With r²SCAN+rVV10, we obtain for GaCu$_3$Te$_4$ (space group Pmn2$_1$) a shear modulus of 16 GPa and a Young's modulus of 44 GPa. With DFT-r2SCAN, we obtain for Sc$_3$SeS$_2$ (space group P$\bar{3}$m1) a shear modulus of 56 GPa and a Young's modulus of 141 GPa. With DFT-r2SCAN, we obtain for Ru$_2$YO$_6$ (space group P$\bar{3}$1m) a shear modulus of 66 GPa and a Young's modulus of 175 GPa. Calculations on In$_5$AuBa$_2$ (space group Amm2) with DFT-r2SCAN yield a shear modulus of 15 GPa and a Young's modulus of 39 GPa. With DFT-r2SCAN, we obtain for Cd$_3$Ni$_2$Dy$_2$ (space group Cmmm) a shear modulus of 24 GPa and a Young's modulus of 64 GPa. With DFT-r2SCAN, we obtain for Heusler AlVCo$_2$ a shear modulus of 122 GPa and a Young's modulus of 306 GPa. With DFT-r2SCAN, we obtain for kesterite CZGS a shear modulus of 38 GPa and a Young's modulus of 98 GPa. With DFT-r2SCAN, we obtain for In$_4$Au$_3$K (space group P4/mmm) a shear modulus of 14 GPa and a Young's modulus of 39 GPa. Calculations on Fe4TbC (space group P6/mmm) with DFT-r2SCAN yield a shear modulus of 86 GPa and a Young's modulus of 218 GPa. With DFT-r2SCAN, we obtain for SrBa$_5$O$_6$ (space group C2/m) a shear modulus of 39 GPa and a Young's modulus of 101 GPa. With DFT-PBEsol, we obtain for ScLu$_3$ (space group P6$_3$/mmc) a shear modulus of 35 GPa and a Young's modulus of 85 GPa. Calculations on Ag$_2$Mg$_7$ (space group C2/m) with DFT-r2SCAN yield a shear modulus of 25 GPa and a Young's modulus of 64 GPa. With DFT-r2SCAN, we obtain for ordered Mg$_{0.2}$Hg$_{0.8}$Te (space group I$\bar{4}$) a shear modulus of 14 GPa and a Young's modulus of 37 GPa. Calculations on ordered MgTe$_{0.25}$Se$_{0.5}$S$_{0.25}$ (space group I$\bar{4}$2m) with DFT-r2SCAN yield a shear modulus of 17 GPa and a Young's modulus of 46 GPa. With DFT-r2SCAN, we obtain for Hf2ZrCo2Si3 (space group Cmcm) a shear modulus of 111 GPa and a Young's modulus of 274 GPa. Calculations on luzonite-type In$_{0.25}$Ga$_{0.75}$P (space group P$\bar{4}$3m) with DFT-r2SCAN yield a shear modulus of 50 GPa and a Young's modulus of 124 GPa.